Calculated properties

crystal & space group & method & electronic permittivity by r2SCAN \\
\hline
C4S2F12 & P21/c & DFT (r2SCAN) & 2.22 \\
Na6 O7 Ti2 & P2/c & DFT (r2SCAN) & 2.76 \\